DFT results

Pt replacing Rh (Pt<sub>Rh</sub>) in RhNi<sub>3</sub>Al<sub>4</sub> (P4/mmm) (substitution level 1/4) was studied in r²SCAN, where its lattice constant a equals 2.897 Å, its lattice constant c equals 11.62 Å, its mean distance from the doped site to its 8 nearest neighbours equals 2.605 Å and its change in volume per atom equals 0.472 %.